DFT results

Compound	Space group	System	Theory	Remark	Result
La$_2$NiZn	Amm2	under 1.5 GPa pressure	GGA-PBEsol	-	maximum first-shell Ni–neighbour separation r$_{max}$ 3.098 Å; change in cell volume -3.362 %
Si3Al5	Cmmm	-	PET-OMAD-S (machine-learned potential)	-	atomic volume 15.2 A^3/atom
SrMgCu$_2$Ge$_2$	P$\bar{3}$m1	-	PBEsol+SOC	doubtful: it includes the strain energy of another functional's geometry	formation energy from the elements -0.37 eV per atom
LiCuO	I4/mmm	-	HSEsol	-	calculated minimum direct energy gap 2.967 eV
ZrIn$_3$	I4/mmm	biaxially strained by +2.4% in the (001) plane	GGA-PBEsol	-	atomic volume 22.5 A^3/atom
LiYTe$_2$	I4$_1$/amd	-	HSE	-	formation energy from the elements -1.50 eV per atom
Y$_2$SeS$_2$	C2/c	-	r²SCAN+SOC	-	ΔH$_{mix}$ relative to Y$_2$Se$_3$ (C2/c) and Y$_2$S$_3$ (C2/c) -8.682 meV per atom
RbScGeBr$_6$	P312	-	vdW-DF-cx	-	formation energy from the elements -1.74 eV per atom